Simulation summary

| formula | space group | theory | result |
|---|---|---|---|
| Zr-Rh-Pd-Ga compound ZrRhPdGa | No. 119 | r²SCAN | unscreened Drude plasma energy 1.76 eV; minimum Drude plasma frequency over polarization directions 1.58 eV; lowest plasmon energy ħω_pl 14.22 eV; solar energy absorption of an opaque layer 47 %; T_lum (film thickness 10 nm) 17 %; hyperbolic bandwidth 0.00 eV |
| rhodium palladium boride (RhPd3B2) | No. 6 | r²SCAN | unscreened Drude plasma energy 5.13 eV; minimum Drude plasma frequency over polarization directions 3.57 eV; solar energy absorption of an opaque layer 44 %; T_lum (film thickness 10 nm) 31 %; hyperbolic bandwidth 0.00 eV; mean interband ε″ (800–2500 nm) 20 |
| Ni-Au-Zn compound NiAu2Zn | No. 225 | r²SCAN | unscreened Drude plasma energy 7.43 eV; localised surface plasmon Q factor (−ε1/ε2) for 633 nm light 0.52; solar energy absorption of an opaque layer 32 %; T_lum (film thickness 10 nm) 29 %; mean interband ε″ (800–2500 nm) 13 |
| Ba-Au-Bi compound BaAuBi2 | No. 63 | r2SCAN+rVV10 | unscreened Drude plasma energy 4.44 eV; minimum Drude plasma frequency over polarization directions 1.81 eV; lowest plasmon energy ħω_pl 10.34 eV; solar energy absorption of an opaque layer 47 %; T_lum (film thickness 10 nm) 35 %; hyperbolic bandwidth 0.18 eV |
| La3Pd2In3 | C2/m | r²SCAN | unscreened Drude plasma energy 2.36 eV; minimum Drude plasma frequency over polarization directions 2.04 eV; lowest plasmon energy ħω_pl 11.56 eV; localised surface plasmon Q factor (−ε1/ε2) for 633 nm light 0.28; solar energy absorption of an opaque layer 42 %; T_lum (film thickness 10 nm) 29 % |
| Y2Ni4CuAs3 | P-4m2 | r²SCAN | unscreened Drude plasma energy 3.64 eV; minimum Drude plasma frequency over polarization directions 2.55 eV; lowest plasmon energy ħω_pl 16.86 eV; localised surface plasmon Q factor (−ε1/ε2) for 633 nm light 0.04; solar energy absorption of an opaque layer 47 %; T_lum (film thickness 10 nm) 35 % |
| Sc3Te2Se | No. 12 | r²SCAN | unscreened Drude plasma energy 1.88 eV; minimum Drude plasma frequency over polarization directions 1.39 eV; lowest plasmon energy ħω_pl 17.57 eV; localised surface plasmon Q factor (−ε1/ε2) for 633 nm light 0.19; solar energy absorption of an opaque layer 54 %; T_lum (film thickness 10 nm) 66 % |
| Sc-Pt-In compound ScPtIn2 | No. 63 | r²SCAN | unscreened Drude plasma energy 3.83 eV; minimum Drude plasma frequency over polarization directions 3.55 eV; lowest plasmon energy ħω_pl 12.63 eV; localised surface plasmon Q factor (−ε1/ε2) for 633 nm light 0.03; solar energy absorption of an opaque layer 43 %; T_lum (film thickness 10 nm) 24 % |
| ScZr2Rh9 | P4/mmm | r²SCAN | unscreened Drude plasma energy 5.70 eV; minimum Drude plasma frequency over polarization directions 5.52 eV; lowest plasmon energy ħω_pl 9.92 eV; localised surface plasmon Q factor (−ε1/ε2) for 633 nm light 0.65; solar energy absorption of an opaque layer 34 %; T_lum (film thickness 10 nm) 25 % |
| Ca-Sc-Zn compound CaSc5Zn6 | No. 71 | r²SCAN | unscreened Drude plasma energy 3.69 eV; minimum Drude plasma frequency over polarization directions 2.75 eV; lowest plasmon energy ħω_pl 13.06 eV; solar energy absorption of an opaque layer 47 %; T_lum (film thickness 10 nm) 31 %; hyperbolic bandwidth 0.00 eV |
| Pd-Ag-Au compound PdAgAu6 | No. 123 | r²SCAN | unscreened Drude plasma energy 7.08 eV; minimum Drude plasma frequency over polarization directions 6.93 eV; localised surface plasmon Q factor (−ε1/ε2) for 633 nm light 0.90; solar energy absorption of an opaque layer 27 %; T_lum (film thickness 10 nm) 38 %; hyperbolic bandwidth 0.00 eV |
| filled skutterudite Co4SnSb12 | - | r²SCAN | unscreened Drude plasma energy 2.94 eV; lowest plasmon energy ħω_pl 16.53 eV; solar energy absorption of an opaque layer 43 %; T_lum (film thickness 10 nm) 10 %; mean interband ε″ (800–2500 nm) 24 |
| niobium iridium boride (NbIrB3) | No. 63 | r²SCAN | unscreened Drude plasma energy 4.49 eV; minimum Drude plasma frequency over polarization directions 3.25 eV; solar energy absorption of an opaque layer 42 %; T_lum (film thickness 10 nm) 20 %; hyperbolic bandwidth 0.00 eV; mean interband ε″ (800–2500 nm) 38 |
| Hf3ZrRh4 | R-3m | r²SCAN | unscreened Drude plasma energy 3.79 eV; lowest plasmon energy ħω_pl 12.07 eV; localised surface plasmon Q factor (−ε1/ε2) for 633 nm light 0.46; solar energy absorption of an opaque layer 39 %; T_lum (film thickness 10 nm) 38 %; hyperbolic bandwidth 0.00 eV |
| Ca2Sn3 | Cmce | r²SCAN | unscreened Drude plasma energy 4.29 eV; minimum Drude plasma frequency over polarization directions 2.23 eV; lowest plasmon energy ħω_pl 11.99 eV; localised surface plasmon Q factor (−ε1/ε2) for 633 nm light 0.05; solar energy absorption of an opaque layer 42 %; T_lum (film thickness 10 nm) 27 % |
| nickel rhodium zinc germanide (NiRhZnGe) | No. 119 | r²SCAN | unscreened Drude plasma energy 6.05 eV; minimum Drude plasma frequency over polarization directions 4.89 eV; lowest plasmon energy ħω_pl 18.40 eV; solar energy absorption of an opaque layer 41 %; T_lum (film thickness 10 nm) 27 %; hyperbolic bandwidth 0.00 eV |
| YbMnSb2 | P4/nmm | r²SCAN | unscreened Drude plasma energy 2.16 eV; minimum Drude plasma frequency over polarization directions 0.38 eV; solar energy absorption of an opaque layer 49 %; T_lum (film thickness 10 nm) 39 %; mean interband ε″ (800–2500 nm) 35 |
| zirconium copper germanide (Zr2CuGe4) | No. 63 | r²SCAN | unscreened Drude plasma energy 3.53 eV; minimum Drude plasma frequency over polarization directions 2.23 eV; lowest plasmon energy ħω_pl 17.85 eV; solar energy absorption of an opaque layer 42 %; T_lum (film thickness 10 nm) 18 %; hyperbolic bandwidth 0.00 eV |
| titanium platinum silicide (Ti3Pt2Si3) | No. 63 | r²SCAN | unscreened Drude plasma energy 2.80 eV; minimum Drude plasma frequency over polarization directions 2.54 eV; lowest plasmon energy ħω_pl 18.84 eV; solar energy absorption of an opaque layer 46 %; T_lum (film thickness 10 nm) 25 %; hyperbolic bandwidth 0.00 eV |
| HfCuSiP | No. 129 | r²SCAN | unscreened Drude plasma energy 3.48 eV; minimum Drude plasma frequency over polarization directions 2.13 eV; lowest plasmon energy ħω_pl 19.29 eV; solar energy absorption of an opaque layer 49 %; T_lum (film thickness 10 nm) 24 %; hyperbolic bandwidth 0.00 eV |
| Ag-Zn-Ga compound Ag4Zn5Ga2 | No. 12 | r²SCAN | unscreened Drude plasma energy 6.94 eV; minimum Drude plasma frequency over polarization directions 6.75 eV; lowest plasmon energy ħω_pl 10.68 eV; localised surface plasmon Q factor (−ε1/ε2) for 633 nm light 1.2; solar energy absorption of an opaque layer 19 %; T_lum (film thickness 10 nm) 15 % |
| calcium nickel palladium arsenide (Ca2NiPd3As4) | No. 115 | r²SCAN | unscreened Drude plasma energy 4.05 eV; minimum Drude plasma frequency over polarization directions 3.28 eV; lowest plasmon energy ħω_pl 15.13 eV; localised surface plasmon Q factor (−ε1/ε2) for 633 nm light 0.83; solar energy absorption of an opaque layer 40 %; T_lum (film thickness 10 nm) 48 % |
| Y-Mg-Ir-Ga compound Y2MgIr3Ga4 | No. 115 | r²SCAN | unscreened Drude plasma energy 4.31 eV; minimum Drude plasma frequency over polarization directions 2.05 eV; lowest plasmon energy ħω_pl 14.94 eV; localised surface plasmon Q factor (−ε1/ε2) for 633 nm light 0.33; solar energy absorption of an opaque layer 37 %; T_lum (film thickness 10 nm) 29 % |
| strontium calcium palladium nitride (SrCa2PdN) | No. 123 | r²SCAN | unscreened Drude plasma energy 3.56 eV; minimum Drude plasma frequency over polarization directions 3.50 eV; lowest plasmon energy ħω_pl 1.22 eV; energy width of the transparent range above the plasmon 0.00 eV; solar energy absorption of an opaque layer 59 %; T_lum (film thickness 10 nm) 40 % |
| AsIF3 | No. 7 | r2SCAN+rVV10 | unscreened Drude plasma energy 3.66 eV; minimum Drude plasma frequency over polarization directions 0.01 eV; lowest plasmon energy ħω_pl 4.59 eV; interband threshold energy Eib 1.63 eV; energy width of the transparent range above the plasmon 2.08 eV; solar energy absorption of an opaque layer 63 % |
| Co-Pt-Zn compound CoPtZn2 | No. 225 | r²SCAN | unscreened Drude plasma energy 5.49 eV; lowest plasmon energy ħω_pl 13.98 eV; localised surface plasmon Q factor (−ε1/ε2) for 633 nm light 0.80; solar energy absorption of an opaque layer 32 %; T_lum (film thickness 10 nm) 28 %; mean interband ε″ (800–2500 nm) 43 |
| Ba-Rh-Au compound Ba5Rh2Au | No. 140 | r²SCAN | unscreened Drude plasma energy 2.08 eV; minimum Drude plasma frequency over polarization directions 1.99 eV; lowest plasmon energy ħω_pl 7.79 eV; localised surface plasmon Q factor (−ε1/ε2) for 633 nm light 0.07; solar energy absorption of an opaque layer 47 %; T_lum (film thickness 10 nm) 30 % |
| Ti2Ni9Al | P4/mmm | r²SCAN | unscreened Drude plasma energy 2.47 eV; minimum Drude plasma frequency over polarization directions 2.24 eV; lowest plasmon energy ħω_pl 13.40 eV; localised surface plasmon Q factor (−ε1/ε2) for 633 nm light 0.19; solar energy absorption of an opaque layer 36 %; T_lum (film thickness 10 nm) 12 % |
| copper germanide (Cu8Ge3) | No. 12 | r²SCAN | unscreened Drude plasma energy 6.52 eV; minimum Drude plasma frequency over polarization directions 5.61 eV; lowest plasmon energy ħω_pl 17.40 eV; localised surface plasmon Q factor (−ε1/ε2) for 633 nm light 1.2; solar energy absorption of an opaque layer 24 %; T_lum (film thickness 10 nm) 31 % |
| Pd-Zn compound Pd3Zn4 | No. 71 | r²SCAN | unscreened Drude plasma energy 6.84 eV; minimum Drude plasma frequency over polarization directions 5.75 eV; localised surface plasmon Q factor (−ε1/ε2) for 633 nm light 0.75; solar energy absorption of an opaque layer 29 %; T_lum (film thickness 10 nm) 35 %; hyperbolic bandwidth 0.00 eV |
| Y-Sc-Zn compound Y3Sc2Zn3 | No. 71 | r²SCAN | unscreened Drude plasma energy 2.86 eV; minimum Drude plasma frequency over polarization directions 2.22 eV; lowest plasmon energy ħω_pl 13.00 eV; solar energy absorption of an opaque layer 47 %; T_lum (film thickness 10 nm) 28 %; hyperbolic bandwidth 0.00 eV |
| yttrium aluminum silicide (Y4AlSi4) | No. 12 | r²SCAN | unscreened Drude plasma energy 2.84 eV; minimum Drude plasma frequency over polarization directions 2.51 eV; lowest plasmon energy ħω_pl 15.10 eV; solar energy absorption of an opaque layer 51 %; T_lum (film thickness 10 nm) 25 %; hyperbolic bandwidth 0.00 eV |